a FeRhPd(100) slab (P4/nmm, No. 129) (thickness t = 5.4 Å) was studied in r²SCAN (remark: doubtful: the cells may differ in a second way, such as a distortion that only some of them made, so their differences needn't come from the stated change), where its work function equals 4.39 eV.
Within HSE, a slab cut parallel to the (001) plane of Y3Cu2Zn4 (~8 Å thick, indexed on the ordered crystal's axes, outermost Y replaced by Lu) is found to have a work function of 3.59 eV.
Within HSE, a TiVMoCo(110) slab (F-43m, No. 216) (thickness t = 4.2 Å) is found to have a work function of 4.21 eV.
Within LDA, an YZn3(001) slab (Pnma, No. 62) (thickness t = 5.0 Å) is found to have a work function of 3.41 eV.
Within HSEsol, a FeCo2Pt(110) slab (P4mm, No. 99) (thickness t = 7.4 Å) is found to have a work function of 4.78 eV.
a Nb4SnC2S(11-20) slab (P-6m2, No. 187) (thickness t = 6.5 Å) was studied in HISS, where its work function equals 3.96 eV.
A sheet of In2Sb2Se3Te3 (P1) (2 layers) was studied in LDA (remark: doubtful), where its work function equals 5.32 eV.
Within HSE, a Rh4Ni3Ge(100) slab (I4/mmm, No. 139) (thickness t = 3.8 Å) (remark: doubtful) is found to have a work function of 4.72 eV.
Within r²SCAN, a Hf4PdCu(110) slab (P4/mmm, No. 123) (thickness t = 4.5 Å) is found to have a work function of 3.85 eV.
Within HSE, the (100) surface of VWAsP (Pmn21) (9.8 Å film) is found to have a work function of 4.54 eV.
a Ru3Co(10-10) slab (P63/mmc, No. 194) (thickness t = 4.6 Å) was studied in r²SCAN, where its work function equals 4.87 eV.
a Ti2TaMn(110) slab (P4/mmm, No. 123) (thickness t = 12.6 Å) was studied in HSE, where its work function equals 4.47 eV.
a BaMgAg(100) slab (I4/mmm, No. 139) (thickness t = 11.8 Å) was studied in GGA-PBEsol, where its work function equals 2.95 eV.
Within HSEsol, the (110) surface of Mg5AgIn4 (P4/mmm) (4.6 Å film) is found to have a work function of 3.91 eV.
Within rev-vdW-DF2, a freestanding sheet of zinc metastannate (R3m, No. 160) (1 layer thick) (remark: doubtful) is found to have a work function of 5.68 eV.
a La4AuBr5(010) slab (C2/m, No. 12) (thickness t = 8.1 Å) was studied in r²SCAN, where its work function equals 2.87 eV.
a ZrNbRuC(11-20) slab (P-6m2, No. 187) (thickness t = 6.2 Å) was studied in r²SCAN, where its work function equals 3.47 eV.
Within r²SCAN, the (110) surface of CoPt2 (I41/amd) (4.0 Å film) is found to have a work function of 4.77 eV.
an In2Al(001) slab (C2/c, No. 15) (thickness t = 11.1 Å) was studied in PBEsol+D3(BJ), where its work function equals 4.00 eV.
A (100) film of MoIr8 (about 8 Å thick ({110} on the underlying cubic axes), with Pt for the outermost Ir) was studied in HSE, where its work function equals 5.12 eV.
a Fe3Co3Ni(11-20) slab (R3m, No. 160) (thickness t = 4.9 Å) was studied in GGA-PBEsol, where its work function equals 4.37 eV.
Within r²SCAN, the (11-20) surface of LaAuAs (P3m1) (8.8 Å film) is found to have a work function of 4.15 eV.
Within LDA, the (0001) surface of TiMo4 (R-3m) (18.1 Å film) is found to have a work function of 3.87 eV.
A (10-11) film of CoNi2Al2 (about 9 Å thick (on the ordered crystal's own axes), with Cu for the outermost Al) was studied in HSE12s (remark: doubtful), where its work function equals 4.19 eV.
a Ca4PdIn(010) slab (C2/c, No. 15) (thickness t = 13.8 Å) was studied in GGA-PBEsol, where its work function equals 2.99 eV.
A slab cut parallel to the (001) plane of MgIn8 (thickness: approx. 10 Å) was studied in r²SCAN, where its work function equals 3.99 eV.
Within r²SCAN, a FeB-type zirconium monogermanide(001) slab (thickness t = 5.4 Å) is found to have a work function of 4.04 eV.
Within GGA-PBEsol, a Ti2WAl(110) slab (P4/mmm, No. 123) (thickness t = 6.8 Å) is found to have a work function of 4.64 eV.
Within WC, a Sc5Co(100) slab (C2/m, No. 12) (thickness t = 20.3 Å) is found to have a work function of 2.32 eV.
Within GGA-PBEsol, a BaAg2VS4(010) slab (I222, No. 23) (thickness t = 7.0 Å) is found to have a work function of 4.50 eV.
Al substituting for Pt (site 1 of 2) in a sheet of TiSnPt2Se8 (1 in 6) was studied in r²SCAN, where its work function equals 5.92 eV.
Within GGA-PBEsol, a La5In3(101) slab (I4/mcm, No. 140) (thickness t = 8.3 Å) is found to have a work function of 3.27 eV.